First-principles data

| Compound | Space group | Functional | States at the Fermi level per eV per atom of its element (Ho 5d) | States at the Fermi level per eV per atom of its element (Pt 5d) |
|---|---|---|---|---|
| hexagonal Pt3Ho5 | P63/mcm, #193 | r2SCAN | 0.98 | 0.14 |